tetragonal Fe<sub>2</sub>Co<sub>5</sub>AlB<sub>2</sub> in P4/mbm, No. 127 by DFT (r2SCAN) -> ΔH<sub>f</sub> -0.2 eV per atom
La2Zr3Sn4 in P21/c by DFT (r2SCAN) -> magnetization 0.081 T, spin polarisation at the Fermi level -4 %